Computed values

With HSE, we obtain for CsLi₂Br₃ [P4̄m2] a volume of 30.4 Å³ per atom.

With HSE, we obtain for TaZrCrMo₃ [R3m] (lattice parameters set to HfZrCrMo₃ values) (remark: doubtful: the average over energy may be far from the value at the Fermi level itself, and can even change the other way) a mean density of states in a window of roughly ±0.2 eV centred on E_F of 0.423 states/eV per atom.

Calculations on ordered Ga₀.₄Sc₀.₆N [R3m] with r²SCAN yield a hole effective mass (harmonic mean over directions) of 0.799 m₀.

With SevenNet-0 (machine-learned potential), we obtain for MgRuO₄ [Pnc2] (+1.6% equibiaxial strain in (001)) an energy relative to the unstrained structure of 2.972 meV per atom and a ⟨σ_∥⟩ (tension positive) of 2.659 GPa.

With GGA-PBEsol, we obtain for SrCaYAgSe₄ [P2/m] ((001) biaxial strain, ε_∥ = +1.6%, ε_⊥ = 0) a calculated E_g (direct) of 1.212 eV.

Calculations on SrLaAgIn [F4̄3m] with HSE yield a heat of formation of -0.40 eV per atom.

With rVV10, we obtain for TiSeHI [Cm] a highest zone-center phonon frequency of the computed cell of 895.9 cm⁻¹.

With r²SCAN, we obtain for ordered AlAs₀.₅Sb₀.₅ [Pmn2₁] (under 4.5 GPa pressure) a longest center-to-vertex distance in the Sb coordination polyhedron of 2.610 angstrom and a volumetric strain of -5.975 %.